Computed values

Within DFT (r2SCAN), an In atom (bonded to 6 O at 2.00 to 2.61 Å) in amorphous In-Ga oxide (In:Ga = 1:2) (defect-free, quenched sample 7) (remark: such values missed their lab check, which had only other elements; a learned potential made the glass) is found to have a ¹¹⁵In quadrupolar coupling constant C_Q of -352 MHz and an asymmetry ηQ of the quadrupole coupling tensor of 0.08.
Within HSE06 on r2SCAN geometries, an In atom (bonded to 6 O at 2.09 to 2.23 Å) in amorphous InGaO_x (In/Ga = 3/1) (quenched structure 5, no defects) (remark: such values missed their lab check, which had only other elements; a learned potential made the glass) is found to have a ¹¹⁵In quadrupolar coupling constant C_Q of 165 MHz.
Within HSE06 on r2SCAN geometries, an In atom (bonded to 5 O at 2.11 to 2.30 Å) in amorphous InZnO_x (In/Zn = 2/1) (quenched structure 3, no defects) (remark: such values missed their lab check, which had only other elements; a learned potential made the glass) is found to have a ¹¹⁵In quadrupolar coupling constant C_Q of -72 MHz.
An In atom (bonded to 6 O; 3.74 Å from the defect) at an O vacancy with one H 3.6 Å away (charge -1; as H on metal; the missing O was bonded to 3 In; the metals nearest to the vacant site are Ga at 1.7 Å, In at 1.7 Å, In at 2.3 Å, In at 3.1 Å and In at 3.1 Å) in non-crystalline In–Ga–Zn oxide with [In]:[Ga]:[Zn] = 3:1:1 was studied in LAK on r2SCAN geometries (remark: such values missed their lab check, which had only other elements; a learned potential made the glass; it may ionize in a larger cell; metals trap two of the electrons, and in HSE06 such forms are almost never as stable as charge +1), where its ¹¹⁵In quadrupolar coupling constant C_Q equals -213 MHz.
Within LAK on r2SCAN geometries, an In atom (bonded to 5 O; 3.87 Å from the defect) at an O vacancy holding two H (charge 0; as two H on metals; the missing O was bonded to 4 In; nearest metals In at 2.2 Å, In at 2.2 Å, In at 2.3 Å, In at 2.4 Å and Ga at 3.7 Å) in amorphous InGaO_x (In/Ga = 2/1) (remark: such values missed their lab check, which had only other elements; a learned potential made the glass) is found to have a ¹¹⁵In quadrupolar coupling constant C_Q of -136 MHz.
An In atom (bonded to 5 O; 3.02 Å from the defect) at interstitial H (charge +1; as a hydroxyl; nearest metals Ga at 2.2 Å, Ga at 2.4 Å, Zn at 2.5 Å, In at 3.0 Å and In at 3.0 Å) in non-crystalline In–Ga–Zn oxide with [In]:[Ga]:[Zn] = 3:2:1 was studied in HSE06 on r2SCAN geometries (remark: such values missed their lab check, which had only other elements; a learned potential made the glass), where its ¹¹⁵In quadrupolar coupling constant C_Q equals 250 MHz.
An In atom (with a share of the trapped electrons; neighbours O at 2.12, 2.15 and 2.21 Å; nearest metal In at 2.99 Å; 1.71 Å from the defect) at an O vacancy with one H 4.0 Å away (charge -1; as H on metal; the missing O was bonded to 4 In; the metals nearest to the vacant site are In at 1.7 Å, In at 1.9 Å, In at 2.0 Å, Zn at 3.7 Å and Ga at 3.8 Å) in non-crystalline In–Ga–Zn oxide with [In]:[Ga]:[Zn] = 4:1:1 was studied in HSE06 on r2SCAN geometries (remark: such values missed their lab check, which had only other elements; a learned potential made the glass; metals trap two of the electrons, and in HSE06 such forms are almost never as stable as charge +1), where its ¹¹⁵In quadrupolar coupling constant C_Q equals -296 MHz and its asymmetry ηQ of the quadrupole coupling tensor equals 0.59.
Within HSE06 on r2SCAN geometries, an In atom (bonded to 5 O and 1 H; to 6 O without the defect; 2.03 Å from the defect) at interstitial H (charge -1; as H on metal; nearest metals In at 1.9 Å, In at 2.0 Å, Zn at 2.7 Å, In at 2.9 Å and In at 3.5 Å) in amorphous InZnO_x (In/Zn = 5/1) (remark: such values missed their lab check, which had only other elements; a learned potential made the glass; usually not the lowest form at this charge; includes a lasting rearrangement of the glass) is found to have a ¹¹⁵In quadrupolar coupling constant C_Q of -106 MHz.
Within HSE06 on r2SCAN geometries, an In atom (bonded to 6 O at 2.13 to 2.26 Å) in amorphous In-Zn oxide (In:Zn = 1:2) (defect-free, quenched sample 3) (remark: such values missed their lab check, which had only other elements; a learned potential made the glass) is found to have a ¹¹⁵In quadrupolar coupling constant C_Q of -124 MHz.
An In atom (bonded to 6 O; 3.35 Å from the defect) at an O vacancy with one H 2.1 Å away (charge -1; as H on metal; the missing O was bonded to 3 In and 1 Zn; the metals nearest to the vacant site are In at 1.6 Å, In at 1.8 Å, Zn at 2.4 Å, In at 2.8 Å and In at 3.5 Å) in amorphous In-Ga-Zn oxide (In:Ga:Zn = 10:1:1) was studied in HSE06 on r2SCAN geometries (remark: such values missed their lab check, which had only other elements; a learned potential made the glass; it may ionize in a larger cell; metals trap two of the electrons, and in HSE06 such forms are almost never as stable as charge +1), where its ¹¹⁵In quadrupolar coupling constant C_Q equals -251 MHz.